| crystal | symmetry | system | method | d_min(C-Si) [Å] | d_min(C-Ta) [Å] | separation of the carbon atom from the closest ideal C-neighboring silicon lattice site [Å] | jump length λ of the carbon atom [Å] |
|---|---|---|---|---|---|---|---|
| hexagonal Si2Ta | P6_222, #180 | interstitial C diffusion, at the top of the highest barrier on the 3D diffusion pathway, 2 Si and 2 Ta neighboring C | r2SCAN | 1.82 | 2.00 | 1.52 | 1.53 |